PBEsol run on ZrO2 (I41/amd), on the lattice of TiO2 finished: m_e* = 0.46 m₀
PBEsol run on chalcopyrite MgN2Si finished: m_e* = 0.42 m₀
PBE run on B2NP, sheet, uniaxial strain of +1.6% parallel to the shortest primitive vector, no Poisson relaxation (remark: doubtful: the differences between the cells may be largely numerical noise or rounding) finished: m_e* = 0.56 m₀
RPBE run on Al3As5Ga3Sb (Cm) finished: m_e* = 0.08 m₀
r2SCAN+rVV10 run on Ge3PbSe4 (Pm) (remark: doubtful) finished: m_e* = 0.50 m₀
r2SCAN+rVV10 run on Cr3O12W (Pm) finished: m_e* = 1.87 m₀
PBEsol run on O4SiZr (P4/nbm), shear strain of +4.5% between the [100] and [001] directions (remark: doubtful) finished: m_e* = 1.93 m₀
r2SCAN run on Cd3MgS2Se2 (Cm) finished: m_e* = 0.16 m₀
PBE run on GeO8Ti3 (Cmmm), biaxial ε_∥ = +2.4%, (010) plane finished: m_e* = 0.88 m₀
PBE+D3(BJ) run on MgO2Zn (Cm), biaxial ε_∥ = +3%, (001) plane finished: m_e* = 0.25 m₀
PBEsol run on O6Sr2TiZr (P4/mmm) (remark: doubtful) finished: m_e* = 0.65 m₀
GFN1-xTB (tight binding) run on AlB7N8 (Imm2) (remark: doubtful: it relaxed to a cell whose proportions differ from the given one's by over 8%) finished: m_e* = 1.27 m₀
LDA run on Ca2CdSnF8 (P4mm) finished: m_e* = 0.78 m₀
PBE run on AlGa2N3 (P-3m1), external pressure of 8 GPa finished: m_e* = 0.28 m₀
GLLB-SC run on MgO finished: m_e* = 0.41 m₀
TPSS run on CdMnSSe (P3m1), spins ferromagnetic finished: m_e* = 0.09 m₀
PBE run on m-HfO2, biaxial ε_∥ = +1%, (010) plane finished: m_e* = 1.60 m₀
PBE run on HNaO4Se (P21/c) finished: m_e* = 0.67 m₀
PBE run on Al2AsGa2P3 (Fmm2), +2% axial strain in the [010] direction finished: m_e* = 0.18 m₀
PBE run on AgORb (I4/mmm) finished: m_e* = 0.55 m₀
PBE+D3(BJ) run on HfPtS2Se2 (P2/m) (remark: doubtful) finished: m_e* = 0.43 m₀
RPBE run on MgCdSnGeO6 (R3) finished: m_e* = 0.24 m₀
GLLB-SC run on AlBiO3 (R3m), external pressure of 7.5 GPa finished: m_e* = 0.32 m₀
r2SCAN run on C2CdMgS6 (R-3), biaxial ε_∥ = +1%, (0001) plane finished: m_e* = 0.55 m₀